Simulation summary

Crystal, Case, Theory, ΔE relative to P3m1 [meV per atom]
wurtzite SiC, wurtzite-type initial configuration, PET-OMat-S (machine-learned potential), 5.79